Calculated properties

GAM predicts that In3BSbAs3 in R3m has a ΔEf of 0.17 eV atom⁻¹.
GGA-PBEsol gives In3Sc4N7 in R3m a ΔEf of -1.09 eV atom⁻¹.
RPA@r2SCAN predicts that scandium oxysulfide (Sc2O2S) in P-3m1 has a ΔEf of -3.36 eV atom⁻¹. When Sc2O2S (hexagonal, P63/mmc) is measured, the formation enthalpy is -1828 kJ/mol (298 K).
SOGGA predicts that In2GaAl3P6 in P3m1 has a ΔEf of -0.32 eV atom⁻¹.
r2SCAN meta-GGA gives CdCu2SiTe3S in Cm a ΔEf of -0.31 eV atom⁻¹.
PET-OMat-S (machine-learned potential) predicts that CaPb4Te5 in I4/mmm has a ΔEf of -0.66 eV atom⁻¹.
GGA-PBEsol predicts that Ni3V2 in I4/mmm has a ΔEf of -0.19 eV atom⁻¹.
optB88-vdW predicts that PbGe4Si in P3m1 (remark: doubtful: it includes the strain energy of another functional's geometry) has a ΔEf of 0.18 eV atom⁻¹.
RPA@r2SCAN gives AgLi2AsS4 in I-42m a ΔEf of -0.79 eV atom⁻¹.
DFT-LDA predicts that AlGaBP3 in Imm2 (remark: doubtful: it includes the strain energy of another functional's geometry) has a ΔEf of -0.27 eV atom⁻¹.
vdW-DF3-opt1 predicts that TiHf2Te6 in P-3m1 has a ΔEf of -0.79 eV atom⁻¹.
r2SCAN meta-GGA predicts that BaMgPd2Zn2 in P-3m1 has a ΔEf of -0.54 eV atom⁻¹.